Computed values

[DD-PBE0 on HSE06 geometries] diamond cubic Si (Fd-3m), Sn on Si's site next to interstitial C, charge -1, spin 1/2, about Cs symmetry, nucleus: Si with 4 Si at 2.35 to 2.36 Å, 4.17 Å from the atom with the most spin (remark: probably depends on the cell's size): spin-up minus spin-down electron count in the atom's Voronoi cell = 0.003 electrons